* anti-CdI2-type Ti2O in P-3m1, W substituting for Ti, 25% W: PBE density of states within about 0.4 eV of the Fermi energy 0.591 states/eV per atom
* trigonal ordered Ta0.5Nb0.5N in P-3m1, no. 164, neutral N vacancy (next to 6 Nb), periodic cell with 32 atoms: PBEsol density of states within about 0.4 eV of the Fermi energy 0.335 states/eV per atom
* orthorhombic CoNi2Si6 in Immm, no. 71, neutral Ni vacancy, periodic cell with 36 atoms: r²SCAN density of states within about 0.4 eV of the Fermi energy 0.178 states/eV per atom
* MoZrS4 in P-6m2, Bi substituting for S (next to 3 Mo), 1 in 16: PBE+D3(BJ) density of states within about 0.4 eV of the Fermi energy 0.368 states/eV per atom
* tetragonal NaZnSb in P4/nmm, no. 129: PBE (remark: doubtful) density of states within about 0.4 eV of the Fermi energy 0.091 states/eV per atom
* B2 RuAl, neutral Ru-on-Al antisite defect, periodic cell with 32 atoms: PBEsol density of states within about 0.4 eV of the Fermi energy 0.814 states/eV per atom
* half-Heusler NiMnSb in F-43m, Pb substituting for Sb, 1 in 8: LAK density of states within about 0.4 eV of the Fermi energy 0.350 states/eV per atom, spin polarisation near the Fermi level 36.09 %, total magnetic moment per cell 32.51 Bohr magnetons, maximum site-projected spin moment 4.039 Bohr magnetons
* 1H-CaAlSi, substitutional Sn on the Si site, substitution level 1/8: PBE+D3 density of states within about 0.4 eV of the Fermi energy 0.337 states/eV per atom
* cubic Li2MgTl in Fm-3m, no. 225, substitutional Zn on the Tl site, doped with 12.5% zinc: PBE (remark: doubtful) density of states within about 0.4 eV of the Fermi energy 0.287 states/eV per atom
* trigonal MoSi4C5 in P3m1, no. 156: PBEsol (remark: doubtful: the average over energy may be far from the value at the Fermi level itself, and can even change the other way) density of states within about 0.4 eV of the Fermi energy 0.212 states/eV per atom
* trigonal TaSiC2 in P3m1, no. 156, neutral Ta vacancy (site 2 of 3), periodic cell with 36 atoms: PW91 density of states within about 0.4 eV of the Fermi energy 0.309 states/eV per atom
* tetragonal YCuAsP in P4/nmm, no. 129, substitutional Hf on the Y site, substitution level 1/8: LDA density of states within about 0.4 eV of the Fermi energy 0.182 states/eV per atom
* hexagonal Zr2AlN in P63/mmc, no. 194: optB88-vdW density of states within about 0.4 eV of the Fermi energy 0.384 states/eV per atom
* WGeSi in Cmmm: PBEsol density of states within about 0.4 eV of the Fermi energy 0.194 states/eV per atom
* WSTe in P3m1, neutral W vacancy (site 1 of 4), 36-atom cell: PBE+D3(BJ) density of states within about 0.4 eV of the Fermi energy 0.232 states/eV per atom
* tetragonal Si2GeC in P-4m2, no. 115: PBE density of states within about 0.4 eV of the Fermi energy 0.142 states/eV per atom
* L11 PtCu in R-3m, neutral Pt vacancy, 32-atom cell: WC density of states within about 0.4 eV of the Fermi energy 0.540 states/eV per atom
* monoclinic La2Pt3AuSi4 in C2, no. 5: AM05 density of states within about 0.4 eV of the Fermi energy 0.411 states/eV per atom
* TaNbAl6 in C2/m, Zn substituting for Al (next to 8 Al, 2 Nb and 2 Ta), 1 in 18: PBEsol density of states within about 0.4 eV of the Fermi energy 0.204 states/eV per atom
* tetragonal InSb in P4/mmm, no. 123: PBE density of states within about 0.4 eV of the Fermi energy 0.581 states/eV per atom
* Th3Rh3Al2Ga in Amm2: PBEsol density of states within about 0.4 eV of the Fermi energy 0.646 states/eV per atom, mixing energy relative to ThRhAl and ThRhGa in the P-62m structure -3.374 meV per atom
* Ru3CoNi4 in P2/m: r²SCAN density of states within about 0.4 eV of the Fermi energy 1.166 states/eV per atom, spin polarisation near the Fermi level -21.84 %, maximum site-projected spin moment 2.103 Bohr magnetons
* monoclinic AuCu3Sn4 in P2/m, no. 10: PBEsol density of states within about 0.4 eV of the Fermi energy 0.365 states/eV per atom
* monoclinic ordered W0.5Mo0.5Ge0.25Si1.75 in Pm, no. 6, neutral Si vacancy (site 7 of 7), periodic cell with 24 atoms: PBEsol density of states within about 0.4 eV of the Fermi energy 0.375 states/eV per atom